First-principles data

Compound, Symmetry, System, lab value, Method, Remark, Result
Re3Co5, No. 25, -2.4% biaxial strain in the (010) plane, -, PET-OMat-S (machine-learned potential), -, average volume per atom 12.1 Å³ per atom
SnCdSSe, -, "2D sheet, +0.8% biaxial strain in its plane", -, hybrid DFT (HSE06), -, calculated smallest valence-to-conduction band gap at the same k-point 1.241 eV
NbWO5, Amm2, -, -, SevenNet-l3i5 (machine-learned potential), without LO-TO splitting, ω_max(Γ) 817 cm-1
ordered Ge0.7Si0.3, No. 160, +0.8% biaxial strain in the (10-10) plane, -, PET-OMat-S (machine-learned potential), -, average volume per atom 23.0 Å³ per atom
Fe8CoNi3, No. 164, -, -, AM05, doubtful: it includes the strain energy of another functional's geometry, formation energy 0.07 eV per atom
NbSi5C6, No. 156, -, -, DFT (r2SCAN), doubtful: it includes the strain energy of another functional's geometry, formation energy -0.18 eV per atom
SrCu2B2O6, No. 140, "+3% biaxial strain in the (100) plane, other dimensions held", -, DFT (PBE), not the ground state; doubtful, maximum local spin moment 0.015 μB; total energy per atom referenced to zero strain 7.462 meV per atom; mean in-plane stress (negative in compression) 4.506 GPa
ordered RuGe0.75Si0.25, No. 146, +2% biaxial strain in the (0001) plane, -, PET-OMat-S+D3(BJ) (machine-learned potential), -, total energy per atom referenced to zero strain 12.39 meV per atom; mean in-plane stress (negative in compression) 6.983 GPa
GaBP2, No. 115, -, -, DFT (r2SCAN), -, harmonic mean of the directional hole effective masses 0.243 m0; G_H 90.77 GPa; E_VRH 216.9 GPa; C11 243.7 GPa; C12 31.64 GPa
cubic gallium phosphide, -, -, bulk modulus 91.43 GPa, PET-MAD-S 1.6 (machine-learned potential), -, B_0 78 GPa
InAgO, P4/mmm, -, -, SevenNet-l3i5 (machine-learned potential), -, G_H 11.92 GPa; E_VRH 33.07 GPa; C11 51.19 GPa; C12 38.67 GPa; C13 44.93 GPa; C33 117.1 GPa
D88 pentavanadium trisilicide, -, -, -, DFT (PBE), "doubtful: the average over energy may be far from the value at the Fermi level itself, and can even change the other way", mean density of states in a window of roughly ±0.4 eV centred on E_F 0.951 states/eV per atom